Simulation summary

1. (010)-oriented monoclinic IrSi surface (P2₁/c), 20.5 Å film: PBEsol calculated band-gap energy 0.00 eV
2. (100)-oriented tetragonal BeAg₂SnS₄ surface (I-4), 11.3 Å film: HISS calculated band-gap energy 2.92 eV
3. orthorhombic VRh₂ (Fmmm): HISS+SOC calculated band-gap energy 0.00 eV
4. (100)-oriented tetragonal Rh₃Sn surface (I4/mmm), 4.0 Å film: PBEsol calculated band-gap energy 0.00 eV